GGA-PBEsol run on Cs2MoO2S2 (C2/c), (001) surface, 13.1 Å film finished: EA = 3.21 eV
SG4 run on SnTeS4 (C2/m, No. 12), nanosheet, 2-layer finished: EA = 5.00 eV
GGA-PBEsol run on MgCd4Se5, (010) film, about 9 Å thick ({110} on the underlying cubic axes), with S for the outermost Se finished: EA = 4.33 eV
HSE12s run on Rb2AgRhCl6 (Fm-3m, No. 225), (110) face, film 14.0 angstroms in thickness finished: EA = 5.13 eV
r2SCAN+D3(BJ)-ATM run on ZrTi2Se6 (C2/m, No. 12), nanosheet, 1-layer slab finished: EA = 5.41 eV
HSE run on InGa4Sb5 (Imm2, No. 44), (100) face, film 6.6 angstroms in thickness finished: EA = 4.35 eV
HSE run on strontium orthogermanate (Sr2GeO4) (P21/m, No. 11), (010) face, film 14.6 angstroms in thickness finished: EA = 1.99 eV
DFT-LDA run on CaAgSb (Pnma, No. 62), (010) face, film 4.6 angstroms in thickness finished: EA = 3.73 eV
SCAN+rVV10 run on Mo4S5Se2Te (Pm, No. 6), nanosheet, 3-layer (remark: doubtful) finished: EA = 3.74 eV
BLYP run on MgZnS2 (I-42d), (110) surface, 7.8 Å film finished: EA = 2.79 eV
DFT-LDA run on Pt3TeS5, nanosheet (remark: doubtful) finished: EA = 4.42 eV
GGA-PBEsol run on YbCeSe3 (Cmcm, No. 63), (100) face, film 6.0 angstroms in thickness finished: EA = 4.73 eV